Simulation summary

crystal, space group, system, functional, remark, result, expt.
Pd7Ag, Fm-3m, "neutral He interstitial, 32-atom cell", MS1, -, density of states within about 0.4 eV of the Fermi level 1.276 states/eV per atom, -
YAuCuIn, -, "(110) film, about 10 Å thick, with Cd for the outermost Au", DFT (LDA), -, work function 3.97 eV, -
SnGe6Si, Cm, "boron incorporated on the silicon sublattice, 1-in-4 replacement", DFT (r2SCAN), -, density of states within about 0.4 eV of the Fermi level 0.104 states/eV per atom, -
NbIr3, P6_3/mmc, -, DFT-PBEsol, -, formation energy -0.63 eV/atom, -
Fe2Al3Si, Fd-3m, "Sb substituting for Fe, 1 in 8", rMS-RPBEl, doubtful: it includes the strain energy of another functional's geometry, substitution energy 3.71 eV, -
La2Cu2O5, Pbam, "niobium incorporated on the lanthanum sublattice, 1-in-8 replacement", DFT-PBEsol, -, density of states within about 0.4 eV of the Fermi level 0.230 states/eV per atom, -
La5IrGa2, Pbam, "(100) face, t_film = 19.8 Å", rev-vdW-DF2, doubtful: it includes the strain energy of another functional's geometry, surface energy 0.86 J/m2, -
KAuO2, Cmcm, "neutral potassium vacancy, 48-atom simulation cell, with respect to the elemental phases", hybrid DFT (HSE06), doubtful: it includes the strain energy of another functional's geometry, formation energy 4.47 eV, -
Rh2O3(II)-type In2O3, -, "(010) face, t_film = 11.1 Å", DFT-PBEsol, -, ionization potential 6.46 eV, In2O3 (Ia-3): ionisation energy 8.15 eV
NaLiBe2As2, P-3m1, -, hybrid DFT (HSE06), -, calculated band gap 2.00 eV, -
C11b Cr2Al, I4/mmm, "zinc incorporated on the chromium sublattice, 1-in-18 replacement", r²SCAN+rVV10, -, substitution energy 0.49 eV, -
NaTl2AlF6, Fm-3m, -, CAM-B3LYP, -, calculated widest gap near the Fermi level 8.611 eV; calculated gap between filled and empty levels 8.611 eV, -
Sc3ZrGe2C2, P3m1, "hafnium incorporated on the zirconium sublattice, 1-in-4 replacement", DFT (r2SCAN), -, lattice constant a 3.329 Å; lattice constant c 13.81 Å; mean distance from the doped site to its 3 nearest neighbours 2.244 Å; change in volume per atom -0.275 %, -
BaRh4Sn6, I-42m, "(001) face, t_film = 9.6 Å", DFT-PBEsol, -, surface energy 1.05 J/m2, -
Ti5Au2Al, I4/mmm, "(100) face, t_film = 8.0 Å", DFT (r2SCAN), -, work function 4.07 eV, -
Sr2Pt3Sn, R-3m, -, DFT (r2SCAN), -, lattice constant a 5.801 Å; lattice constant c 13.22 Å, -